Calculated properties

formula  symmetry  method  mean atomic volume [Å^3/atom]
SrPbSSe  No. 123  HSE06  28.6